Calculated properties

[r²SCAN] Cd3Zn3Se2Te4 in Pm: cell volume per atom = 29.6 Å^3/atom
[TM] PtMg3 in Pm-3m: D(E) averaged from about 0.4 eV below to about 0.4 eV above EF = 0.341 states/eV per atom
[r²SCAN] Zr3SiC in Cmcm: lattice constant a = 3.494 Å, cell parameter along the b axis = 11.21 Å, cell parameter along the c axis = 8.821 Å, density = 6.035 g/cm^3, mean NN distance = 2.403 Å, mean interatomic distance between carbon and its 6 nearest neighbouring atoms = 2.317 Å
[mBEEF] Au8CuAgIn2 in Pmmm, m/n superlattice, m = 1, n = 1 (remark: doubtful: it includes the strain energy of another functional's geometry): formation energy per atom = -0.10 eV per atom